olivine CoMgSiO₄ / HSE06 / calculated VBM–CBM gap 4.55 eV
tetragonal GaCo₄Pa₂P₃ (P4̄m2) / HSE06 / calculated VBM–CBM gap 0.00 eV
monoclinic MnAcTeO₆ (Cc) / HSE06 / calculated VBM–CBM gap 2.88 eV
C3H9Cl3GaOP (Cc) / HSE06 / calculated VBM–CBM gap 6.57 eV
Ca2BiF (P21/c) / HSE06 / calculated VBM–CBM gap 1.56 eV
Sr(SH)I (P63mc) / HSE06 / calculated VBM–CBM gap 4.90 eV
monoclinic Sn₂Al₂Se₅ (C2/m) / HSE06 / calculated VBM–CBM gap 0.88 eV
orthorhombic HgCsPo (Immm) / HSE06 / calculated VBM–CBM gap 0.20 eV
ScMgNiIr (F-43m) / r²SCAN / calculated VBM–CBM gap 0.00 eV
rhombohedral NaRbB₂Cl₈ (R3̄m) / HSE06 / calculated VBM–CBM gap 6.95 eV
monoclinic TlRbSe₄ (Cm) / HSE06 / calculated VBM–CBM gap 0.13 eV
hexagonal AgTmGe (P6̄2m) / HSE06 (remark: 4f levels left out) / calculated VBM–CBM gap 0.00 eV
triclinic C₁₇H₁₈ClNO (P1̄) / r2SCAN+rVV10 / calculated VBM–CBM gap 3.35 eV
CaPd5Ga7 (Imm2) / r²SCAN / calculated VBM–CBM gap 0.00 eV
CaAs (P63/mmc) / r2SCAN+rVV10 / calculated VBM–CBM gap 0.00 eV
monoclinic Zn₅Cu (Cm) / r²SCAN / calculated VBM–CBM gap 0.00 eV
triclinic C₂₆H₃₀N₈O₆S₂ (P1̄) / HSE06 / calculated VBM–CBM gap 2.73 eV
orthorhombic Al₂Ba₅Se₈ (Cmce) / r2SCAN+rVV10 / calculated VBM–CBM gap 2.68 eV
monoclinic Np₂BrF₆ (C2/m) / r2SCAN+U / calculated VBM–CBM gap 0.10 eV
tetragonal BeLi₂I₄ (I4̄2m) / r2SCAN+rVV10 / calculated VBM–CBM gap 4.74 eV
MgFeSb6 (C2/m) / HSE06 / calculated VBM–CBM gap 0.00 eV
monoclinic K₃Rb₂Br₅ (C2/m) / HSE06 / calculated VBM–CBM gap 5.24 eV
triclinic PaNaCl₁₄ (P1) / r2SCAN+rVV10 / calculated VBM–CBM gap 2.06 eV
trigonal SbP₂O₆F₂ (P3̄) / HSE06 / calculated VBM–CBM gap 1.37 eV
CsSrZnCl5 (C2/c) / r2SCAN+rVV10 / calculated VBM–CBM gap 5.30 eV
orthorhombic WMg₂SrN₄ (Pmn2₁) / r²SCAN / calculated VBM–CBM gap 3.27 eV
cubic CdSe (Pm3̄n) / HSE06 / calculated VBM–CBM gap 1.66 eV [measured: CdSe (phase not stated): band gap 1.7 eV (bulk macrocrystals)]
orthorhombic CoPO₄ (Pca2₁) / HSE06 / calculated VBM–CBM gap 3.03 eV
monoclinic PaBa₂K₃S₆ (C2/m) / HSE06 / calculated VBM–CBM gap 3.34 eV
monoclinic Lu₂O₆S (C2/c) / HSE06 / calculated VBM–CBM gap 7.27 eV
monoclinic Fe₂Cr₂TiZr (Cm) / HSE06 / calculated VBM–CBM gap 0.00 eV
rhombohedral BiSbAs₂ (R3m) / HSE06 / calculated VBM–CBM gap 0.00 eV